First-principles data

## La6O12W [R-3, #148], temperature: 300, mass of: W, mass: 92.9
Boltzmann equation in PET-MAD, on a structure that the potential relaxed and DFT didn't, with W's mass set to 92.9 results
off-diagonal share of the phonon thermal conductivity at 300 K (BTE, machine-learned force field, mass of one atomic species changed): 16.37 %
4ph share of the total scattering rate of heat-carrying phonons at 300 K (phonon BTE with an ML potential, mass substitution on one element): 3.9 %
mean free path above which phonons carry half of the heat at 300 K (Boltzmann transport equation, machine-learned potential, altered mass for one element): 29.2 nm
κL along a at 300 K (MLIP + BTE, one element's mass changed): 2.50 W m⁻¹ K⁻¹
MLIP-based phonon thermal conductivity in the b direction at 300 K from Boltzmann transport theory with one element's mass artificially altered: 2.50 W m⁻¹ K⁻¹
κ_lat,c (300 K, BTE, ML potential, mass substitution on one element): 3.14 W m⁻¹ K⁻¹